According to SevenNet-l3i5 (machine-learned potential), KNiCl3 in Pm-3m (remark: not the ground state) has a lowest optical phonon at the zone centre (negative if imaginary) of 74.37 cm⁻¹.